First-principles data

compound & space group & case & functional & remark & result \\
\hline
MnP-type PdSi & Pnma & - & DFT (r2SCAN) & not checked against measurements & A_FS (sum of spin-up and spin-down) 22.2 Å⁻²; mean Fermi velocity v_F 8.41 ×10⁵ m/s; electronic density of states at the Fermi energy, N(E_F) 0.250 states/(eV atom) \\
bare TiN(100) & - & reaction [C4H9O3P]H* + RuO4 → [C4H9O3P]ORuO2(OH)* at a full inhibitor layer of butylphosphonic acid (bound by BuPO3H2 → PC4H10O3* + ½ H2; 5.6 per nm²), 1.78 nm² cell, gas at 10 Pa & transition-state theory on rev-vdW-DF2//r²SCAN+rVV10 & not checked against measurements; an unconfirmed saddle; its electronic state is in doubt; with estimated vibrations & log10 of the back-reaction rate constant in s⁻¹ at 250 °C -5.5; log10 γ (γ = reaction probability per collision) at 250 °C -12.0 \\
substitutional N on the O site in amorphous In-Zn-O (In:Zn = 5:1) & - & parent site O, CN = 3: Zn (1.93 Å), In (2.10 Å), In (2.14 Å) & HSE06 (relaxed in HSE06) & a learned potential made the glass; not checked against measurements, and a related check on crystals missed; one site in one model & effective correlation energy U_eff -0.25 eV \\
wurtzite CdS & - & B substitutional on Cd & HSE06 + a hydrogenic model with r²SCAN's band mass & this method missed its lab check & (0/+1) CTL above the VBM 2.20 eV; (0/+1) CTL below the CBM 0.03 eV \\
Ir(111)-(2×2)-O (θ = 1/4, fcc sites) & - & surface O atom (bonded to 2 Ir, and to Si of the adsorbate; 0.5 Å above the adsorbate-free surface's top heavy atom) beside reacted SiH4 (split into SiH2 (on Ir and O) and 2 × H (on Ir)), adsorbed at an areal density of 0.98/nm² & r²SCAN on r²SCAN+rVV10 geometries & other products may be lower & Bader effective charge of oxygen in the ground state -1.23 e; atoms-in-molecules (AIM) charge on O with the core vacancy present and its charge counted -0.85 e \\
gas-phase dissociation Mo(NtBu)Cl → MoCl + NtBu & - & - & ωB97M-V//ωB97X-D3(BJ) & not checked against measurements & bond strength (BDE, 0 K) 4.49 eV \\
*SiCl3N(CH3)2 → *N(CH3)2 + *SiCl3 on the Si-terminated (10-12) facet of NbSi2 & - & - & r²SCAN+rVV10//rev-vdW-DF2 & not checked against measurements & reaction energy with each species adsorbed separately -0.87 eV \\
antiferrodistortive O3SrTi & - & Cu substitutional on Ti, charge -1, spin 1, about C1 symmetry, nucleus: Ti with 6 O at 1.87 to 2.04 Å, 3.85 Å from the atom with the most spin, mean of 3 alike & DD-PBE0 on HSE06 geometries & not checked against measurements; some of the distortion may be the host's own & nuclear quadrupole coupling constant C_Q of ⁴⁷Ti 3.45 MHz \\
interstitial F in amorphous In-Ga oxide (In:Ga = 3:1) & - & Fermi level at the conduction band minimum, against ½F2 & HSE06 (relaxed in HSE06) & a learned potential made the glass; not checked against measurements & root-mean-square deviation of the formation energy from its site average, charge -1 0.22 eV \\
electron-capture-induced dissociation of vapor-phase Co(SiH3) into SiH3 and Co⁻ & - & - & r²SCAN-D4//ωB97X-D3(BJ) & not checked against measurements & thermochemical threshold at 0 K 1.50 eV \\
the gas-phase oxidative addition RhCl3 + NH3 → RhH(NH2)Cl3 & - & - & ωB97X-D3(BJ) & a ground state's spin is unsure & entropy of activation along the spin-triplet route from free reactants at 298 K (1 bar standard state) -144.6 J/(mol K); ΔZPE‡ relative to separated reactants (triplet path) -4.6 kJ/mol \\
intermediate in the aqueous cleavage of the Si-Cl bond of SiH(SiH3)2-Cl (a cluster model of silicon after a halogen's etch) by water (helped by HF) & - & 3 further explicit waters, etchant at 1 mol/L, associative path; at this point: adduct & B3LYP-D4/C-PCM & - & Si–Cl(leaving group) distance 2.456 Å; silicon–oxygen distance in the new bond 1.935 Å; angle between the newly bound group and the leaving group at the reaction center 176 degrees \\
the gas-phase dissociative electron attachment e⁻ + C2F5COF → CF2CFO + CF3⁻ & - & parent molecule: pentafluoropropionyl fluoride & PBE0-D3(BJ)//ωB97X-D3(BJ) & not checked against measurements & thermochemical threshold at 0 K 1.78 eV \\
the reaction CH3C(C)CC(CH2)CH2* → CH3C(C)CC(CH)CH2* + H* on Ru(10-15) & - & - & rev-vdW-DF2 & - & TS C···H distance (bond cleavage) 1.67 Å; ν_imag of the transition state (magnitude, slab frozen) 858 cm⁻¹; q_Bader(ads) at the TS -1.29 e; ΔZPE‡ (forward) -0.13 eV \\
4H-SiC(0001) surface with each topmost Si atom terminated by one H & - & band of the Si-H stretch of SiH bonded to three C (4 modes per cell) at the reacting site before the step Si-H* + SiMe3(NMe2) → Si-SiMe3* + HNMe2, lateral cell size 1.0 nm² & r²SCAN+rVV10 & - & mean bond length ⟨r⟩ of the stretching bonds 1.490 Å; bond-projected interatomic force constant in Cartesian coordinates 15.8 eV/Å² \\
CuInP2S6-type monolayer of CuInP2Se6 & - & relaxed from a polar start, dipole pointing up & DFT (LDA) & not checked against measurements & calculated E_g 0.97 eV \\
pristine Cu(111) & - & C atom (bonded to 3 H and Al; one of 2 alike) of intact adsorbed AlMe2Cl, adsorbed at an areal density of 1.14/nm² & r²SCAN+rVV10 & - & length of the shortest carbon–hydrogen bond 1.09 Å; distance from C to its farthest bonded H neighbor 1.10 Å; carbon–aluminum bond length 1.97 Å; z − z(top heavy atom of the adsorbate-free surface) 3.0 Å \\
tetragonal ZrO2 (P42/nmc) whose cation sites are 6.25% La and 3.12% Ce and whose O sites are 1.56% vacant for charge compensation & - & relaxed lattice parameters and positions (zero stress), one Zr29La2CeO63 SQS, no configurational averaging & r²SCAN+rVV10 & this method missed its lab check & ⟨ε^S⟩, static relative permittivity 42.7; lowest principal low-frequency permittivity at constant strain, electronic plus ionic 23.7; middle eigenvalue of the static dielectric tensor at fixed strain 49.4; highest principal static relative permittivity at constant strain 55.0 \\
α-cristobalite SiO2(101) with 4.9 Q3 silanols (single Si-OH) per nm² & - & reaction O-InMe2* + H2O → O-InMe(OH)* + CH4 (co-reactant's ligand exchange; following O-H* + InMe3 → O-InMe2* + CH4; the grafted In is bonded to one O and one OH of the surface), 1.63 nm² slab cell & ωB97M-V//r²SCAN+rVV10 & r2SCAN+rVV10 missed its lab check on barriers & activation energy from the adsorbed state 1.30 eV; ΔE_TS with reactants at infinite separation as reference 0.57 eV; barrier for the back reaction of the adsorbed products 1.62 eV \\
β-Ga2O3(010) slab with a fluorinated surface holding 11.6 F per nm² & - & reaction Ga* + 3 F* + DME(g) → Ga vacancy + GaF3(DME)(g) (DME = 1,2-dimethoxyethane) at a top Ga atom (originally bonded to 3 F and 2 O), lateral cell area of 1.37 nm² & rev-vdW-DF2//r²SCAN+rVV10 & not checked against measurements; the surface is metastable, as it has a lower form & ΔE_rxn per atom removed (overall reaction) 2.70 eV \\
isolated Kr⁰–Pd⁰ atom pair & - & lowest state found, E(AB) − E(A) − E(B) & scalar-relativistic Hartree-Fock & not checked against measurements & interatomic potential at 0.7 Å 815.8 eV; interatomic potential at 0.8 Å 505.6 eV; interatomic potential at 0.9 Å 310.9 eV; interatomic potential at 1 Å 191.5 eV; interatomic potential at 1.1 Å 120.2 eV; interatomic potential at 1.2 Å 77.02 eV \\
Al3Sc & Pm-3m & Ni on Sc's site & PBEsol on r²SCAN geometries & not checked against measurements & Ni impurity formation energy, referenced to bulk Ni and bulk Sc 1.97 eV \\
amorphous InGaZnO4 (cooled at 3 K/ps) & - & O atom (bonded to 1 In, 1 Ga and 1 Zn; 2.80 Å from the defect) at an O vacancy holding one H (charge -1; as H on metal; the missing O was bonded to 2 Ga and 1 Zn; nearest metals Zn at 1.4 Å, Ga at 1.4 Å, Ga at 2.0 Å, Zn at 3.4 Å and Zn at 3.7 Å) & DFT (r2SCAN) & such values missed their lab check; a learned potential made the glass; it may ionize in a larger cell; metals trap two of the electrons, and in HSE06 such forms are almost never as stable as charge +1 & NQCC C_Q for ¹⁷O 5.50 MHz; EFG asymmetry parameter η 0.03 \\
Mo(110), with half a layer of O in threefold hollows (2×1) & - & C atom (in CH3In; bonded to 3 H and In) of reacted InMe3 (split into CH3In (on Mo) and 2 × CH3 (on Mo)), coverage 0.89 per nm² & r²SCAN ΔSCF on r²SCAN+rVV10 geometries & not checked against measurements; other products may be lower & ΔBE(C 1s) vs. C bonded to 3 H and In in InMe3(g) (adsorbate-free surface work function added) -0.20 eV; initial-state part of the C 1s shift (relative to C bonded to 3 H and In in gaseous InMe3, after adding the adsorbate-free surface's work function) 1.83 eV; final-state (screening) part of the C 1s shift (relative to C bonded to 3 H and In in gaseous InMe3, after adding the adsorbate-free surface's work function) -2.03 eV \\
monoclinic (P21/c) ZrO2 with La on 12.5% and Si on 6.25% of cation sites and compensating vacancies on 3.12% of O sites & - & relaxed lattice parameters and positions (zero stress), one Zr26La4Si2O62 SQS, no configurational averaging & DFT (PBEsol) & not checked against measurements & orientationally averaged ε_∞ 5.04 \\
otherwise clean Si (001)-2×1 surface with +3.0% in-plane lattice strain & - & reaction H* + H* → H2(g) (recombinative desorption) at neighbouring atoms of two dimers in one row (Si-H and Si-H), 2.51 nm² slab cell & RPBE//r²SCAN+rVV10 & r2SCAN+rVV10 missed its lab check on barriers; a bare dimer is flat rather than buckled in some state; on this stretched face a flat dimer may be lower & forward reaction barrier, E_a,fwd 2.01 eV; barrier for the back reaction of the adsorbed products 0.27 eV \\
gas-phase reaction V(OiPr)4 → VH(OiPr)3 + Me2CO & - & - & PBE0-D3(BJ) & not checked against measurements & reaction enthalpy at 298 K 191.4 kJ/mol; ΔS of reaction at T = 298 K and p = 1 bar 203 J/(mol K) \\
monoclinic HfO2 & - & interstitial Li, defect charge 0, electron spin 1/2, point symmetry ~C1 & r²SCAN on HSE06 geometries & this charge is never the stable one & sum of Hf atomic spin populations 0.64 electrons; sum of Li atomic spin populations 0.01 electrons; sum of O atomic spin populations 0.36 electrons \\
gas-phase dissociation AlMe3(CO) → AlMe2(CO) + CH3 & - & - & CCSD(T)//ωB97X-D3(BJ) & not checked against measurements & bond strength (BDE, 0 K) 3.16 eV \\
bare Co(0001) surface & - & reaction Hf(NMe2)4 → C8H23HfN4* + H* (by C-H scission; Hf(NMe2)4 = tetrakis(dimethylamido)hafnium) at a full inhibitor layer of (dimethylamino)trimethylsilane (bound by SiMe3(NMe2) → SiC5H14N* + ½ H2; 2.0 per nm²), lateral cell area: 1.47 nm² & optB88-vdW//r²SCAN+rVV10 & not checked against measurements; the inhibitors move aside, over an unknown barrier & reaction energy from the separated reactants to the adsorbed products -0.43 eV \\
amorphous Al2O3 surface with an OH density of 7.2 nm⁻² & - & reaction O-H* + Mo(NtBu)2(NMe2)2 → O-Mo(NtBu)2(NMe2)* + HNMe2 (Mo(NtBu)2(NMe2)2 = bis(tert-butylimido)bis(dimethylamido)molybdenum) at a full inhibitor layer of (dimethylamino)trimethylsilane (bound by SiMe3(NMe2) + H* → SiC3H9* + C2H7N; 2.7 per nm²), less one molecule per cell,, 1.11 nm² slab cell, gas phase at 10 Pa & transition-state theory on HSE06-D3(BJ)//r²SCAN+rVV10 & not checked against measurements; a surface atom is drawn up, over an unknown barrier; crowded by its periodic images; from a constrained structure, not a true saddle; one patch of a glass that a learned potential made; the slab has a lower form; the true top may be higher; with estimated vibrations & base-10 logarithm of the per-site net rate in s⁻¹ at 150 °C, assuming no competing reactions -2.5; base-10 logarithm of the per-site net rate in s⁻¹ at 250 °C, assuming no competing reactions -3.1; base-10 logarithm of the per-site net rate in s⁻¹ at 350 °C, assuming no competing reactions -3.5 \\
aqueous cleavage of the In-O bond of In(OH)2(H2O)-OGa(OH)2(H2O) (a cluster model of an oxide of In, Ga, Zn or Sn, such as IGZO or ITO) by oxalic acid & - & 1 M etchant, 3 more waters treated explicitly, bond from the metal to the incoming group forms first & ωB97M-V/SMD//B3LYP-D4 & this method missed its lab check; no saddle was found, so a constrained structure stands in for it; includes the metal's uptake of water; the metal may hold too few waters; forms with a further bridge, which can be much lower, were left out & Gibbs energy at 25 °C of the second transition state, where the indium–oxygen bond forms, referenced to infinitely separated reactants -45.0 kJ/mol \\